| formula | symmetry | method | result |
|---|---|---|---|
| Mg14AlBi | Amm2 | r2SCAN | reflectance (450 nm) 87 %; reflectance (550 nm) 86 %; reflectance (633 nm) 87 %; reflectance (650 nm) 87 % |
| NpY3Cs4Te8 | R-3m | r2SCAN+rVV10 | electron mass (in the ab plane) 0.47 m_e; electron mass (along c) 0.64 m_e |
| La3Au2Sn4 | C2/m | r2SCAN | unscreened plasma energy of free electrons 2.52 eV; least unscreened plasma energy over polarisations 2.31 eV; lowest plasmon 11.95 eV; sunlight absorbed by an opaque piece 50 %; daylight through a 10 nm film 28 %; width of hyperbolic range 0.00 eV |
| ZrMnS4 | P2/m | r2SCAN+rVV10 | mean Bader basin volume (Mn) 9.3 Å³; mean Bader basin volume (Zr) 12.1 Å³; mean Bader basin volume (S) 25.3 Å³ |
| CdTl2GeO4 | Pmn2_1 | r2SCAN+rVV10 | electron mass within layers 0.42 m_e; electron density of states mass 0.80 m_e; effective density of conduction states at 300 K 1.8e+19 per cm³; distance to the next conduction band 0.37 eV; hole mass 0.88 m_e; hole mass within layers 0.64 m_e |
| IrMgLa2Sr | P4/mmm | r2SCAN | colour CIELAB (L*) 79; colour CIELAB (a*) -6; colour CIELAB (b*) 7; colour CIELAB (C*) 9 |
| Sn3InNb10Ta2 | Pmmm | r2SCAN | electrons per atom (filled shells, Ta 5d) 4.0; band centre from the Fermi level (filled shells, Ta 5d) -1.86 eV; electrons per atom (filled shells, Nb 4d) 4.3; band centre from the Fermi level (filled shells, Nb 4d) -1.76 eV; electrons per atom (filled shells, In 5s) 1.0; band centre from the Fermi level (filled shells, In 5s) -6.45 eV |
| BeTa2 | I4/mcm | r2SCAN | permittivity at 633 nm (ε1) -2.0; permittivity at 633 nm (ε2) 21 |
| CrRhPt | C2/m | r2SCAN | sizes of spin moments (with spin-orbit coupling, Cr) 2.59 μB |
| Li2Sb | P-62c | r2SCAN | permittivity at 633 nm (ε1) 0.41; permittivity at 633 nm (ε2) 5.9 |
| cubic VN | - | r2SCAN | absorption of a small sphere in water (400 to 700 nm) 21 μm²/μm³; absorption of a small sphere in water (700 to 1350 nm) 6.0 μm²/μm³ |
| NaHBrCl | Cm | r2SCAN+rVV10 | distance to the next valence band 0.04 eV |
| InFe2Ba3O8 | P-3m1 | r2SCAN+U | bulk modulus 94 GPa |
| Cu2Pd8Fe | C2/m | r2SCAN | elastic constant (C46) 2.5 GPa |
| (H3O)Br·H2O | P2_1/c | r2SCAN+rVV10 | mean Bader charge (O) -1.24 e; mean Bader charge (H) 0.64 e; mean Bader charge (Br) -0.70 e |
| Cu5Ni | Amm2 | r2SCAN | interband ε2 (3 eV) 9.0; interband ε2 (5 eV) 5.7 |
| SOCl2 | P21/c | r2SCAN+rVV10 shifted to the HSE06 gap | onset of direct absorption at 1 per μm 4.85 eV; theoretical onset above band gap 0.00 eV; onset of direct absorption at 10 per μm 4.90 eV; direct absorption at 589 nm 0.00 per μm; efficiency of an ideal solar cell 0.5 μm thick by direct absorption 0.0 % |
| NiY2Ge6 | Cmmm | r2SCAN | states at the Fermi level 0.31 per eV per atom |
| WCsOBr4 | C2 | r2SCAN+U+rVV10 | distance to the next valence band of its spin 0.49 eV |
| C12H19NO4 | P2_1 | r2SCAN+rVV10 | electrons per atom (filled shells, N 2p) 3.5; band centre from the valence band top (filled shells, N 2p) -6.83 eV |
| LaHfAs2 | R-3m | r2SCAN | colour CIELAB (L*) 67; colour CIELAB (a*) -5; colour CIELAB (b*) -1; colour CIELAB (C*) 5 |
| Sc3GeN | Pm-3m | r2SCAN | reflectance (450 nm) 36 %; reflectance (550 nm) 30 %; reflectance (633 nm) 40 %; reflectance (650 nm) 45 % |
| TaLa2O4Cl3 | Pmmn | r2SCAN | electron effective mass 1.60 electron masses |
| SrYMgIn | P4mm | r2SCAN | resistivity times mean free path along worst axis 60.9 ×10⁻¹⁶ Ω m²; spin polarisation of current -1 % |